r²SCAN run on ordered In0.5Al0.5P in P-4m2, Bi(P) finished: nearest-neighbor Bi-Al distance (charge state +1) = 2.67 angstrom, bismuth displacement from the lattice site in the +1 charge state = 0.10 angstrom, nearest-neighbor Bi-Al distance (charge state 0) = 2.65 angstrom, bismuth displacement from the lattice site in the 0 charge state = 0.03 angstrom